Computed values

- Hf-substituted rutile TiO2 (1 Hf_Ti per 8-f.u. cell), epitaxial (110) film, -2% misfit strain, C2/m phase, ideal rutile frame with a ≤ b: r²SCAN+rVV10 (remark: this method missed its lab check; for one orientation of the dopants; r2SCAN+rVV10 missed a lab check of how strain shifts anatase's soft mode; undoped rutile TiO2 comes out much too soft) a-axis soft-mode frequency 38 cm⁻¹, frequency of the soft mode polarized along b 38 cm⁻¹, c-axis soft-mode frequency 206 cm⁻¹, relative contribution of the soft mode to the lattice dielectric constant along a 0.14, fractional soft-mode contribution to ε_ion along b 0.14, soft-mode fraction of the ionic dielectric tensor component ε_ion,cc 0.58
- 8-formula-unit anatase TiO2 cell containing 2 In_Ti and 2 F_O, stress-free P-421m cell, most stable atomic arrangement found, axes from the ideal anatase unit cell (a ≤ b): LDA (remark: the same calculation in r2SCAN+rVV10 missed its lab check) a-axis soft-mode frequency 157 cm⁻¹, frequency of the soft mode polarized along b 157 cm⁻¹, c-axis soft-mode frequency 174 cm⁻¹, relative contribution of the soft mode to the lattice dielectric constant along a 0.11, fractional soft-mode contribution to ε_ion along b 0.11, soft-mode fraction of the ionic dielectric tensor component ε_ion,cc 0.32
- 16-formula-unit anatase TiO2 cell containing 1 Pb_Ti and 1 oxygen vacancy (V_O), minimum-energy configuration among those sampled, fully optimized, Pm symmetry, axes as in undistorted anatase, ordered a ≤ b: PBEsol (remark: the same calculation in r2SCAN+rVV10 missed its lab check; the cell is polar, so this may be a frozen ferroelectric's response) a-axis soft-mode frequency 247 cm⁻¹, frequency of the soft mode polarized along b 20 cm⁻¹, c-axis soft-mode frequency 325 cm⁻¹, relative contribution of the soft mode to the lattice dielectric constant along a 0.14, fractional soft-mode contribution to ε_ion along b 0.81, soft-mode fraction of the ionic dielectric tensor component ε_ion,cc 0.22
- anatase TiO2 supercell of 8 formula units with 2 Al and 2 Ta substituting for Ti, most stable arrangement identified, C222 cell fully relaxed at 0 GPa, ideal anatase axis convention with a ≤ b: PBEsol (remark: the same calculation in r2SCAN+rVV10 missed its lab check) a-axis soft-mode frequency 216 cm⁻¹, frequency of the soft mode polarized along b 216 cm⁻¹, c-axis soft-mode frequency 359 cm⁻¹, relative contribution of the soft mode to the lattice dielectric constant along a 0.27, fractional soft-mode contribution to ε_ion along b 0.27, soft-mode fraction of the ionic dielectric tensor component ε_ion,cc 0.68
- perovskite-phase SrTiO3 with Hf occupying 1 of the Ti sites in 4 formula units, (111) film clamped to the lattice of SrRuO3, space group P1, pseudocubic axes a ≤ b ≤ c: r²SCAN+rVV10 (remark: this method missed its lab check; for one orientation of the dopants; the cell is polar, so this may be a frozen ferroelectric's response; r2SCAN+rVV10 missed a lab check of how strain shifts anatase's soft mode; omits the quantum motion that keeps real SrTiO3 non-polar) a-axis soft-mode frequency 38 cm⁻¹, frequency of the soft mode polarized along b 38 cm⁻¹, c-axis soft-mode frequency 206 cm⁻¹, relative contribution of the soft mode to the lattice dielectric constant along a 0.47, fractional soft-mode contribution to ε_ion along b 0.11, soft-mode fraction of the ionic dielectric tensor component ε_ion,cc 0.47
- perovskite CaTiO3 with 1 Y for Ti and 1 Ta for Ti in 8 formula units, lowest arrangement found, stress-free, space group P1, pseudocubic axes a ≤ b ≤ c: PBEsol (remark: the same calculation in r2SCAN+rVV10 missed its lab check; the cell is polar, so this may be a frozen ferroelectric's response) a-axis soft-mode frequency 60 cm⁻¹, frequency of the soft mode polarized along b 67 cm⁻¹, c-axis soft-mode frequency 75 cm⁻¹, relative contribution of the soft mode to the lattice dielectric constant along a 0.49, fractional soft-mode contribution to ε_ion along b 0.17, soft-mode fraction of the ionic dielectric tensor component ε_ion,cc 0.30
- rutile-phase TiO2 doped substitutionally with 1 Mg in place of Ti and interstitially with 2 H per 8 formula units, most stable of the configurations tested, unstressed, monoclinic Cm, axes as in ideal rutile with a ≤ b: LDA (remark: the same calculation in r2SCAN+rVV10 missed its lab check; undoped rutile TiO2 comes out much too soft) a-axis soft-mode frequency 138 cm⁻¹, frequency of the soft mode polarized along b 185 cm⁻¹, c-axis soft-mode frequency 117 cm⁻¹, relative contribution of the soft mode to the lattice dielectric constant along a 0.11, fractional soft-mode contribution to ε_ion along b 0.11, soft-mode fraction of the ionic dielectric tensor component ε_ion,cc 0.20
- anatase TiO2 with 3 Sc for Ti and 1 interstitial Sc in 16 formula units, lowest arrangement found, stress-free, space group P1, the ideal anatase cell's axes a ≤ b: PBEsol (remark: the same calculation in r2SCAN+rVV10 missed its lab check; the cell is polar, so this may be a frozen ferroelectric's response) a-axis soft-mode frequency 108 cm⁻¹, frequency of the soft mode polarized along b 121 cm⁻¹, c-axis soft-mode frequency 318 cm⁻¹, relative contribution of the soft mode to the lattice dielectric constant along a 0.22, fractional soft-mode contribution to ε_ion along b 0.22, soft-mode fraction of the ionic dielectric tensor component ε_ion,cc 0.16
- rutile TiO2 with 2 La for Ti and 1 O vacancy in 8 formula units, lowest arrangement found, (001) film at -2% biaxial strain, space group P1, the ideal rutile cell's axes a ≤ b: LDA (remark: the same calculation in r2SCAN+rVV10 missed its lab check; the rutile cell is partly reconstructed; r2SCAN+rVV10 missed a lab check of how strain shifts anatase's soft mode; undoped rutile TiO2 comes out much too soft) a-axis soft-mode frequency 172 cm⁻¹, frequency of the soft mode polarized along b 225 cm⁻¹, c-axis soft-mode frequency 134 cm⁻¹, relative contribution of the soft mode to the lattice dielectric constant along a 0.10, fractional soft-mode contribution to ε_ion along b 0.20, soft-mode fraction of the ionic dielectric tensor component ε_ion,cc 0.10
- B1 MgO with 4 substitutional Be on the Mg sublattice per 16-formula-unit supercell, (111) epilayer with -2% biaxial strain, single SQS realization, P1 symmetry, pseudocubic lattice constants a ≤ b ≤ c: PBEsol (remark: the same calculation in r2SCAN+rVV10 missed its lab check; for one orientation of the dopants; r2SCAN+rVV10 missed a lab check of how strain shifts anatase's soft mode) a-axis soft-mode frequency 404 cm⁻¹, frequency of the soft mode polarized along b 404 cm⁻¹, c-axis soft-mode frequency 417 cm⁻¹, relative contribution of the soft mode to the lattice dielectric constant along a 0.08, fractional soft-mode contribution to ε_ion along b 0.16, soft-mode fraction of the ionic dielectric tensor component ε_ion,cc 0.13
- 8-formula-unit anatase TiO2 cell containing 2 Al_Ti and 1 oxygen vacancy (V_O), lowest arrangement found, (101) film at +2% biaxial strain, space group P-1, the ideal anatase cell's axes: r²SCAN+rVV10 (remark: this method missed its lab check; for one orientation of the dopants; r2SCAN+rVV10 missed a lab check of how strain shifts anatase's soft mode) a-axis soft-mode frequency 289 cm⁻¹, frequency of the soft mode polarized along b 79 cm⁻¹, c-axis soft-mode frequency 322 cm⁻¹, relative contribution of the soft mode to the lattice dielectric constant along a 0.10, fractional soft-mode contribution to ε_ion along b 0.16, soft-mode fraction of the ionic dielectric tensor component ε_ion,cc 0.24
- (001) superlattice composed of the perovskites SrTiO3 and BaTiO3, 3 and 1 cation planes in turn, stress-free, space group Cm, pseudocubic axes a ≤ b: r²SCAN+rVV10 (remark: this method missed its lab check; the cell is polar, so this may be a frozen ferroelectric's response; its symmetry isn't settled; omits the quantum motion that keeps real SrTiO3 non-polar) a-axis soft-mode frequency 93 cm⁻¹, frequency of the soft mode polarized along b 93 cm⁻¹, c-axis soft-mode frequency 102 cm⁻¹, relative contribution of the soft mode to the lattice dielectric constant along a 0.51, fractional soft-mode contribution to ε_ion along b 0.51, soft-mode fraction of the ionic dielectric tensor component ε_ion,cc 0.42
- perovskite SrTiO3 with 2 Ba for Sr in 8 formula units, one quasi-random cell, stress-free, space group Cm, pseudocubic axes a ≤ b ≤ c: PBEsol (remark: the same calculation in r2SCAN+rVV10 missed its lab check; the cell is polar, so this may be a frozen ferroelectric's response; omits the quantum motion that keeps real SrTiO3 non-polar) a-axis soft-mode frequency 70 cm⁻¹, frequency of the soft mode polarized along b 87 cm⁻¹, c-axis soft-mode frequency 87 cm⁻¹, relative contribution of the soft mode to the lattice dielectric constant along a 0.90, fractional soft-mode contribution to ε_ion along b 0.11, soft-mode fraction of the ionic dielectric tensor component ε_ion,cc 0.11
- (110)-oriented rock-salt MgO/CaO superlattice, 3 and 1 cation planes in turn, stress-free, space group Pmmm, pseudocubic axes a ≤ b: PBEsol (remark: the same calculation in r2SCAN+rVV10 missed its lab check) a-axis soft-mode frequency 162 cm⁻¹, frequency of the soft mode polarized along b 162 cm⁻¹, c-axis soft-mode frequency 234 cm⁻¹, relative contribution of the soft mode to the lattice dielectric constant along a 0.34, fractional soft-mode contribution to ε_ion along b 0.34, soft-mode fraction of the ionic dielectric tensor component ε_ion,cc 0.82
- Zr-substituted rutile TiO2 (1 Zr_Ti per 8-f.u. cell), (110) film at -2% biaxial strain, space group Imm2, the ideal rutile cell's axes a ≤ b: r²SCAN+rVV10 (remark: this method missed its lab check; for one orientation of the dopants; r2SCAN+rVV10 missed a lab check of how strain shifts anatase's soft mode; undoped rutile TiO2 comes out much too soft) a-axis soft-mode frequency 110 cm⁻¹, frequency of the soft mode polarized along b 110 cm⁻¹, c-axis soft-mode frequency 208 cm⁻¹, relative contribution of the soft mode to the lattice dielectric constant along a 0.15, fractional soft-mode contribution to ε_ion along b 0.15, soft-mode fraction of the ionic dielectric tensor component ε_ion,cc 0.90
- (Y, Ta) co-doped SrTiO3 perovskite (1 Y and 1 Ta on Ti sites per 8 f.u.), lowest-energy config. found, stress = 0, SG P1, pseudocubic a ≤ b ≤ c: PBEsol (remark: the same calculation in r2SCAN+rVV10 missed its lab check; the cell is polar, so this may be a frozen ferroelectric's response; omits the quantum motion that keeps real SrTiO3 non-polar) a-axis soft-mode frequency 192 cm⁻¹, frequency of the soft mode polarized along b 206 cm⁻¹, c-axis soft-mode frequency 146 cm⁻¹, relative contribution of the soft mode to the lattice dielectric constant along a 0.15, fractional soft-mode contribution to ε_ion along b 0.11, soft-mode fraction of the ionic dielectric tensor component ε_ion,cc 0.12
- rutile-phase TiO2 doped substitutionally with 2 Ga in place of Ti and interstitially with 2 Li per 8 formula units, lowest-energy configuration found, relaxed to zero stress, space group C2, parent rutile axes with a ≤ b: PBEsol (remark: the same calculation in r2SCAN+rVV10 missed its lab check; functionals give different forms of the rutile cell; undoped rutile TiO2 comes out much too soft) a-axis soft-mode frequency 146 cm⁻¹, frequency of the soft mode polarized along b 146 cm⁻¹, c-axis soft-mode frequency 148 cm⁻¹, relative contribution of the soft mode to the lattice dielectric constant along a 0.13, fractional soft-mode contribution to ε_ion along b 0.14, soft-mode fraction of the ionic dielectric tensor component ε_ion,cc 0.19
- rutile-phase TiO2 containing 1 Bi and 1 Ta in place of Ti atoms per 8 formula units, most stable of the configurations tested, unstressed, monoclinic Cm, axes as in ideal rutile with a ≤ b: LDA (remark: the same calculation in r2SCAN+rVV10 missed its lab check; the cell is polar, so this may be a frozen ferroelectric's response; undoped rutile TiO2 comes out much too soft) a-axis soft-mode frequency 74 cm⁻¹, frequency of the soft mode polarized along b 74 cm⁻¹, c-axis soft-mode frequency 161 cm⁻¹, relative contribution of the soft mode to the lattice dielectric constant along a 0.14, fractional soft-mode contribution to ε_ion along b 0.14, soft-mode fraction of the ionic dielectric tensor component ε_ion,cc 0.24
- Sn-substituted rutile TiO2 (7 Sn_Ti per 8-f.u. cell), one quasi-random cell, stress-free, space group Immm, the ideal rutile cell's axes a ≤ b: LDA (remark: the same calculation in r2SCAN+rVV10 missed its lab check; undoped rutile TiO2 comes out much too soft) a-axis soft-mode frequency 205 cm⁻¹, frequency of the soft mode polarized along b 205 cm⁻¹, c-axis soft-mode frequency 407 cm⁻¹, relative contribution of the soft mode to the lattice dielectric constant along a 0.11, fractional soft-mode contribution to ε_ion along b 0.11, soft-mode fraction of the ionic dielectric tensor component ε_ion,cc 0.83
- SrTiO3 with the perovskite structure, (111) film at +2% biaxial strain, space group Cc, pseudocubic axes a ≤ b ≤ c: PBEsol (remark: the same calculation in r2SCAN+rVV10 missed its lab check; functionals give different space groups; the cell is polar, so this may be a frozen ferroelectric's response; r2SCAN+rVV10 missed a lab check of how strain shifts anatase's soft mode; omits the quantum motion that keeps real SrTiO3 non-polar) a-axis soft-mode frequency 36 cm⁻¹, frequency of the soft mode polarized along b 43 cm⁻¹, c-axis soft-mode frequency 43 cm⁻¹, relative contribution of the soft mode to the lattice dielectric constant along a 0.25, fractional soft-mode contribution to ε_ion along b 0.39, soft-mode fraction of the ionic dielectric tensor component ε_ion,cc 0.40
- rutile-phase TiO2 doped substitutionally with 1 N in place of O and interstitially with 1 H per 16 formula units, most stable of the configurations tested, unstressed, monoclinic Cm, axes as in ideal rutile with a ≤ b: r²SCAN+rVV10 (remark: this method missed its lab check; the rutile cell can't hold a distortion that may lower it; the cell is polar, so this may be a frozen ferroelectric's response; undoped rutile TiO2 comes out much too soft) a-axis soft-mode frequency 116 cm⁻¹, frequency of the soft mode polarized along b 109 cm⁻¹, c-axis soft-mode frequency 81 cm⁻¹, relative contribution of the soft mode to the lattice dielectric constant along a 0.21, fractional soft-mode contribution to ε_ion along b 0.16, soft-mode fraction of the ionic dielectric tensor component ε_ion,cc 0.17
- TiO2 (anatase, 8 f.u. cell, 1 Sn in place of Ti), (101) film at -2% biaxial strain, space group Cm, the ideal anatase cell's axes: LDA (remark: the same calculation in r2SCAN+rVV10 missed its lab check; r2SCAN+rVV10 missed a lab check of how strain shifts anatase's soft mode) a-axis soft-mode frequency 144 cm⁻¹, frequency of the soft mode polarized along b 273 cm⁻¹, c-axis soft-mode frequency 315 cm⁻¹, relative contribution of the soft mode to the lattice dielectric constant along a 0.13, fractional soft-mode contribution to ε_ion along b 0.50, soft-mode fraction of the ionic dielectric tensor component ε_ion,cc 0.26
- a (001) superlattice of anatase TiO2 and SnO2, 2 and 2 cation planes in turn, stress-free, space group Pmma, the ideal anatase cell's axes a ≤ b: PBEsol (remark: the same calculation in r2SCAN+rVV10 missed its lab check) a-axis soft-mode frequency 105 cm⁻¹, frequency of the soft mode polarized along b 36 cm⁻¹, c-axis soft-mode frequency 394 cm⁻¹, relative contribution of the soft mode to the lattice dielectric constant along a 0.72, fractional soft-mode contribution to ε_ion along b 0.58, soft-mode fraction of the ionic dielectric tensor component ε_ion,cc 0.86
- oxygen-deficient Al-doped rutile TiO2 (2 Ti-site Al and 1 O vacancy in 16 f.u.), lowest arrangement found, (110) film at 0% biaxial strain, space group Fmm2, the ideal rutile cell's axes a ≤ b: r²SCAN+rVV10 (remark: this method missed its lab check; functionals disagree on whether it's polar; for one orientation of the dopants; the cell is polar, so this may be a frozen ferroelectric's response; r2SCAN+rVV10 missed a lab check of how strain shifts anatase's soft mode; undoped rutile TiO2 comes out much too soft) a-axis soft-mode frequency 80 cm⁻¹, frequency of the soft mode polarized along b 80 cm⁻¹, c-axis soft-mode frequency 34 cm⁻¹, relative contribution of the soft mode to the lattice dielectric constant along a 0.47, fractional soft-mode contribution to ε_ion along b 0.47, soft-mode fraction of the ionic dielectric tensor component ε_ion,cc 0.83